Simulation summary

α-cristobalite SiO2(101) with a single-silanol surface concentration of 4.9 × 10¹⁴ cm⁻², reaction O-Ta(NtBu)(NEtMe)2* + H2O → O-Ta(NtBu)(NEtMe)(OH)* + HNEtMe (co-reactant's ligand exchange; following O-H* + Ta(NtBu)(NEtMe)3 → O-Ta(NtBu)(NEtMe)2* + HNEtMe; the grafted Ta is bonded to one O of the surface), in-plane supercell area of 1.63 nm² by transition-state theory on rev-vdW-DF2//r2SCAN+rVV10 (remark: r2SCAN+rVV10 missed its lab check on barriers; a higher saddle may lie on the way; a lower path may exist; the products lie above the transition state; the reference surface relaxed to a lower form) -> common logarithm of the rate coefficient in s⁻¹ for reaction from the adsorbed state at T = 300 °C 7.7, common logarithm of the rate coefficient in s⁻¹ for reaction from the adsorbed state at T = 400 °C 8.3
amorphous Si3N4 with 4.3 NH2 and 4.3 NH per nm², reaction N-H* + InMe3 → N-InMe2* + CH4 (first ligand exchange), 1.16 nm² cell by transition-state theory on r2SCAN+rVV10 (remark: this method missed its lab check on barriers; its edge-sharing tetrahedra may be unusually reactive; one patch of a glass that a learned potential made) -> common logarithm of the rate coefficient in s⁻¹ for reaction from the adsorbed state at T = 400 °C 5.5